OFR2 predicts that In$_2$AsAl$_2$P$_5$ [No. 119] has a calculated band gap of 0.00 eV.

PBEsol gives Sc$_4$PdCu$_2$Ga [No. 166] (+0.5% biaxial strain in the (11-20) plane) a calculated band gap of 0.00 eV.

DD-RSH-CAM predicts that In2Ga3P5 [Imm2] (-1.6% biaxial strain in the (100) plane) has a calculated band gap of 1.94 eV. Experiment gives Ga0.6In0.4P (alloy, F-43m) an optical gap of 1.85 eV (continuous film 3-3.5 nm thick on GaP(111), made by In ion implantation and annealing, optical absorption edge extrapolation).

M06 predicts that beta-acetonitrile (C$_2$H$_3$N) [No. 36] (+1.5% uniaxial strain along [010]) has a calculated band gap of 8.97 eV.

GW (G0W0 from HSE06) predicts that ScAlTe$_3$ [No. 36] has a calculated band gap of 1.87 eV.

HSE06 predicts that ordered HgTe$_{0.5}$S$_{0.5}$ [No. 1] (+2.4% uniaxial strain along [100]) has a calculated band gap of 1.32 eV.

evGW@r2SCAN gives C$_{11}$H$_{17}$NS$_3$ [No. 1] a calculated band gap of 6.51 eV.

HSE06 predicts that AgCuO [No. 11] has a calculated band gap of 1.63 eV.

PBEsol+D3 predicts that C$_4$H$_4$O$_2$ [No. 4] (+3% biaxial strain in the (001) plane) has a calculated band gap of 3.60 eV.

PBEsol predicts that cubic WO$_3$ has a calculated band gap of 0.54 eV. In the lab, WO3 (phase not stated) shows a band gap of 2.8 eV (orthorhombic).

PBEsol gives FeSbSe [P21/c] a calculated band gap of 0.53 eV.

TM gives SbTlF6 [R-3] a calculated band gap of 4.29 eV.